[r2SCAN] Y2NbRuSi2 in No. 115: field gradient Vzz (Ru) = 5.06 ×10²¹ V/m², field gradient's asymmetry (Ru) = 0.00, quadrupole coupling size (Ru) = 56.3 MHz, highest NQR line (Ru) = 16.9 MHz, field gradient Vzz (Si) = 1.99 ×10²¹ V/m², field gradient's asymmetry (Si) = 0.68
[r2SCAN] Zr4Ru7P6 in No. 229: field gradient Vzz (Zr) = 18.2 ×10²¹ V/m², field gradient's asymmetry (Zr) = 0.00, quadrupole coupling size (Zr) = 77.6 MHz, highest NQR line (Zr) = 23.3 MHz, field gradient Vzz (P) = 1.05 ×10²¹ V/m², field gradient's asymmetry (P) = 0.00
[r2SCAN+rVV10] ordered SbTe0.5Se2.5 in No. 63: field gradient Vzz (Sb) = -6.03 ×10²¹ V/m², field gradient's asymmetry (Sb) = 0.01, quadrupole coupling size (Sb) = 79.2 MHz, highest NQR line (Sb) = 23.7 MHz, field gradient Vzz (Te) = 9.75 ×10²¹ V/m², field gradient's asymmetry (Te) = 0.70
[r2SCAN] VMo3Cr4 in Pmmm: field gradient Vzz (V) = -0.36 ×10²¹ V/m², field gradient's asymmetry (V) = 0.78, quadrupole coupling size (V) = 0.456 MHz, highest NQR line (V) = 0.091 MHz
[r2SCAN+rVV10] RaTe2 in I4/mcm: field gradient Vzz (Ra) = -1.98 ×10²¹ V/m², field gradient's asymmetry (Ra) = 0.00, field gradient Vzz (Te) = 78.3 ×10²¹ V/m², field gradient's asymmetry (Te) = 0.03
[r2SCAN] FeZr6N4 in Cmcm: field gradient Vzz (Fe) = 3.75 ×10²¹ V/m², field gradient's asymmetry (Fe) = 0.99
[r2SCAN+rVV10] Cs3Bi2 in C2/c: field gradient Vzz (Bi) = 64.5 ×10²¹ V/m², field gradient's asymmetry (Bi) = 0.98, quadrupole coupling size (Bi) = 658 MHz, highest NQR line (Bi) = 101 MHz
[r2SCAN+rVV10] S2Br2 in Aea2: field gradient Vzz (S) = -25.4 ×10²¹ V/m², field gradient's asymmetry (S) = 0.68, quadrupole coupling size (S) = 42.7 MHz, highest NQR line (S) = 22.9 MHz, field gradient Vzz (Br) = 73.0 ×10²¹ V/m², field gradient's asymmetry (Br) = 0.09
[r2SCAN+rVV10] CsCdAsS3 in P21/c: field gradient Vzz (As) = -19.9 ×10²¹ V/m², field gradient's asymmetry (As) = 0.39, quadrupole coupling size (As) = 150 MHz, highest NQR line (As) = 76.6 MHz
[r2SCAN+rVV10] NaScSnCl6 in P-31c: field gradient Vzz (Na) = 0.177 ×10²¹ V/m², field gradient's asymmetry (Na) = 0.00, quadrupole coupling size (Na) = 0.446 MHz, highest NQR line (Na) = 0.223 MHz, field gradient Vzz (Sc) = 0.016 ×10²¹ V/m², field gradient's asymmetry (Sc) = 0.00
[r2SCAN] delta-Al(OH)3: field gradient Vzz (Al) = 0.65 ×10²¹ V/m², field gradient's asymmetry (Al) = 0.70, quadrupole coupling size (Al) = 2.29 MHz, highest NQR line (Al) = 0.638 MHz
[r2SCAN+U] LaCu3Co4O12 in No. 204: field gradient Vzz (O) = -13.9 ×10²¹ V/m², field gradient's asymmetry (O) = 0.09, quadrupole coupling size (O) = 8.63 MHz, highest NQR line (O) = 2.59 MHz